Crystal & Case & Theory & Remark & Result \\
\hline
InMe3 adsorbed on amorphous Si3N4 with 4.3 NH2 and 4.3 NH per nm² & molecular adsorption, coverage 0.86 nm⁻² & ωB97M-V//r2SCAN+rVV10 & not checked against measurements; one small patch, and a learned potential made the glass; the surface is metastable, as it has a lower form; at best metastable, as a reacted form is lower in r2SCAN+rVV10 & E_ads (negative for stable adsorption) -1.27 eV \\
NH₂ on an amorphous SiO₂ film surface with [OH] = 4.1 nm⁻² & molecular adsorption, coverage 0.69 nm⁻² & RPBE-D3//r2SCAN+rVV10 & the same calculation in r2SCAN+rVV10 missed its lab check; one small patch, and a learned potential made the glass; the surface is metastable, as it has a lower form & E_ads (negative for stable adsorption) -0.68 eV \\
CH₃* on Si/Ti-terminated Ti₅Si₃(0001) & - & optB88-vdW//rev-vdW-DF2 & the same calculation in rev-vdW-DF2 missed its lab check; the program warned about an electronic state & adsorption energy (negative values indicate binding) -3.12 eV; formation energy ΔEf with respect to gaseous CH₄ and H₂ -0.71 eV \\
Ni(dmap)2 adsorbed on Ni-terminated δ-Ni2Si(100) (axes b < a < c) precovered with 5.1 I per nm² & 1.57 nm² cell, dmap: 1-dimethylamino-2-propoxide & RPBE//rev-vdW-DF2 & the same calculation in rev-vdW-DF2 missed its lab check on clean surfaces & adsorption energy (negative values indicate binding) 0.03 eV \\
SiH2(NHtBu)2 adsorbed on Si0.5Ge0.5(100)-(2×1), with one Cl on each dimer atom & molecular adsorption, coverage 0.41 nm⁻² & HSE06-D3//r2SCAN+rVV10 & not checked against measurements; one random arrangement of the alloy & E_ads (negative for stable adsorption) -0.55 eV \\
B₂H₆ on an amorphous InGaZnO₄ film surface with [OH] = 6.9 nm⁻² & molecular adsorption, coverage 0.86 nm⁻² & HSE06-D3//r2SCAN+rVV10 & not checked against measurements; one small patch, and a learned potential made the glass; the surface is metastable, as it has a lower form; at best metastable, as a reacted form is lower in r2SCAN+rVV10 & E_ads (negative for stable adsorption) -0.46 eV \\
H₂ adsorbed on the Mo(110) surface precovered with 12.5 × 10^14 CO/cm² & slab cell with a surface area of 1.12 nm² & r2SCAN+rVV10//rev-vdW-DF2 & the same calculation in rev-vdW-DF2 missed its lab check on clean surfaces & adsorption energy (negative values indicate binding) -0.03 eV \\
AlMe3 adsorbed on hydroxylated α-Al2O3(1-102), with 4.1 terminal OH and 4.1 bridging OH per nm² & coverage 0.82 per nm², intact & rev-vdW-DF2//r2SCAN+rVV10 & not checked against measurements; counts from the monomer, though the vapour can be largely dimers; at best metastable, as a reacted form is lower in r2SCAN+rVV10 & E_ads (negative for stable adsorption) -1.54 eV \\
HCHO/HfSi(210) adsorption system (Si-terminated surface, crystal axes chosen so that b < c < a) & - & rev-vdW-DF2 & this method missed its lab check & adsorption energy (negative values indicate binding) -1.90 eV; E_f [CH₄(g)/H₂O(g)/H₂(g) reference] 0.43 eV \\
AlCl₃* on Al/Rh-terminated RhAl(110) & - & optB88-vdW//rev-vdW-DF2 & the same calculation in rev-vdW-DF2 missed its lab check & adsorption energy (negative values indicate binding) -1.94 eV; formation energy relative to Al(s), HCl(g) and H₂(g) -5.23 eV \\
MoF₆ on Si-terminated tetragonal MoSi₂(112) with 19.4 preadsorbed Mo atoms per nm² & slab cell with a surface area of 1.24 nm² & optB88-vdW//rev-vdW-DF2 & the same calculation in rev-vdW-DF2 missed its lab check on clean surfaces; the surface itself rearranges; the layer rearranges into a lower form than its reference; an adsorbed state may be short-lived & adsorption energy (negative values indicate binding) -5.46 eV \\
MoO₂Cl₂ adsorbed on the bare (111) facet of Pt & molecular adsorption, coverage 0.94 nm⁻² & vdW-DF2 & the same calculation in r2SCAN+rVV10 missed its lab check; partly dissociated, with a bond stretched by over 18% & E_ads (negative for stable adsorption) -0.68 eV \\
AlHMe2 adsorbed on a free monolayer of MoS2 & coverage 0.72 per nm², intact & ωB97M-V//r2SCAN+rVV10 & not checked against measurements; counts from the monomer, though the vapour can be largely dimers & E_ads (negative for stable adsorption) -0.60 eV \\
PH₃ on Ru/Si-terminated RuSi(110) (CsCl prototype) & - & rev-vdW-DF2 & this method missed its lab check; some starts fell apart, so it may be short-lived & adsorption energy (negative values indicate binding) -1.46 eV \\
MeCHO adsorbed on bare W(110) & molecular adsorption, coverage 0.88 nm⁻² & rev-vdW-DF2 & the same calculation in r2SCAN+rVV10 missed its lab check & E_ads (negative for stable adsorption) -2.22 eV \\
N₂H₄ adsorbate on Ru(0001) precovered with ethylcyclopentadienyl at an areal density of 1.9 nm⁻² & slab cell with a surface area of 1.59 nm² & rev-vdW-DF2 & this method missed its lab check on clean surfaces & adsorption energy (negative values indicate binding) -1.10 eV \\
CH₃Cl adsorbed on the (131) surface of C54-phase TiSi₂ with mixed Si/Ti termination (lattice parameters a < b < c) & - & optB88-vdW//rev-vdW-DF2 & the same calculation in rev-vdW-DF2 missed its lab check & adsorption energy (negative values indicate binding) -0.98 eV; E_f [CH₄(g)/HCl(g)/H₂(g) reference] -0.15 eV \\
C2H6 adsorbed on Al/Ni-terminated NiAl(110) & - & optB88-vdW//rev-vdW-DF2 & the same calculation in rev-vdW-DF2 missed its lab check & adsorption energy (negative values indicate binding) -0.25 eV; formation energy ΔEf with respect to gaseous CH₄ and H₂ 0.46 eV \\
Al(CH₃)ClI/θ-CuAl₂(001) (Al-terminated) & - & r2SCAN+rVV10//rev-vdW-DF2 & the same calculation in rev-vdW-DF2 missed its lab check & adsorption energy (negative values indicate binding) -1.80 eV; formation energy w.r.t. Al(s) + CH₄(g) + HCl(g) + HI(g) + H₂(g) -3.23 eV \\
cyclo[CH(SiCl3)CHCHCHCH] adsorbed on Ni/Si-terminated NiSi(010) (axes b < a < c) & - & RPBE//rev-vdW-DF2 & the same calculation in rev-vdW-DF2 missed its lab check & adsorption energy (negative values indicate binding) -0.78 eV; formation energy relative to HCl(g), SiH₄(g), CH₄(g) and H₂(g) 3.74 eV \\
NO adsorbed on bare Ir(111) & coverage 0.98 per nm², intact & RPBE & the same calculation in r2SCAN+rVV10 missed its lab check & E_ads (negative for stable adsorption) -1.51 eV \\
AlCl₃ adsorbed on Ge(100)-(2×1) with one OH and one H per dimer, all OH on the same side of the row & molecular adsorption, coverage 0.78 nm⁻² & rev-vdW-DF2//r2SCAN+rVV10 & not checked against measurements; counts from the monomer, though the vapour can be largely dimers & E_ads (negative for stable adsorption) -2.20 eV \\
ethanethiol adsorbed on clean RuAl(110) & molecular adsorption, coverage 1.00 nm⁻² & rev-vdW-DF2 & the same calculation in r2SCAN+rVV10 missed its lab check; at best metastable, as a reacted form is lower in r2SCAN+rVV10 & E_ads (negative for stable adsorption) -1.64 eV \\
GeH₄ adsorbed on Si(100)-(2×1) with one OH and one H per dimer, all OH on the same side of the row & molecular adsorption, coverage 0.85 nm⁻² & RPBE-D3//r2SCAN+rVV10 & not checked against measurements & E_ads (negative for stable adsorption) -0.21 eV \\
HfCp(NMe2)3 adsorbed on amorphous Si2N2O with 1.7 NH2, 3.4 OH and 3.4 NH per nm² & molecular adsorption, coverage 0.85 nm⁻² & RPBE-D3//r2SCAN+rVV10 & not checked against measurements; one small patch, and a learned potential made the glass; the surface is metastable, as it has a lower form & E_ads (negative for stable adsorption) -0.99 eV \\
TMIn on the bare Cu₂O(111) surface & molecular adsorption, coverage 0.81 nm⁻² & rev-vdW-DF2//r2SCAN+rVV10 & not checked against measurements; partly dissociated, with a bond stretched by over 18%; the surface is metastable, as it has a lower form & E_ads (negative for stable adsorption) -1.90 eV \\
CH₂CH₂CH₂CH₂CH₂CH₂ ring adsorbed on Ni(111) & - & rev-vdW-DF2 & this method missed its lab check & adsorption energy (negative values indicate binding) -0.60 eV; formation energy ΔEf with respect to gaseous CH₄ and H₂ 3.21 eV \\
MoOI₃ adsorbate on Mo₃Si(110), Si-terminated & - & RPBE//rev-vdW-DF2 & the same calculation in rev-vdW-DF2 missed its lab check & adsorption energy (negative values indicate binding) -1.94 eV; reaction energy to form it from solid molybdenum and gaseous HI, H₂O and H₂ -2.90 eV \\
PH₃ on fluorinated monoclinic HfO₂(1̄11) with 18.3 F/nm² & molecular adsorption, coverage 0.76 nm⁻² & RPA@PBEsol//r2SCAN+rVV10 & not checked against measurements; the surface is metastable, as it has a lower form; a bond of the surface opens & E_ads (negative for stable adsorption) -0.62 eV \\
SiH₃Cl* on Co/Si-terminated CoSi(100) & - & RPBE//rev-vdW-DF2 & the same calculation in rev-vdW-DF2 missed its lab check & adsorption energy (negative values indicate binding) -0.74 eV; E_f [SiH₄(g)/HCl(g)/H₂(g) reference] -1.42 eV \\
SiI₃OC(CH₃)(CHC(CH₃)(O))* on mixed Co/Si-terminated CoSi₂(110) & - & RPBE//rev-vdW-DF2 & the same calculation in rev-vdW-DF2 missed its lab check; a lower, chelated state may have been missed & adsorption energy (negative values indicate binding) 0.17 eV; ΔE_form against gas-phase CH₄, H₂O, SiH₄, HI and H₂ 4.60 eV \\
MgCp2 adsorbed on a free sheet of graphene & molecular adsorption, coverage 0.77 nm⁻² & r2SCAN+rVV10 & not checked against measurements & E_ads (negative for stable adsorption) -0.46 eV \\